DFT results

compound, symmetry, case, method, electron effective mass [m_0]
ordered AlSb0.75As0.25, P-43m, -, LAK, 0.19
molybdite (MoO3), -, "nanosheet, layer count 2", PBEsol, 0.59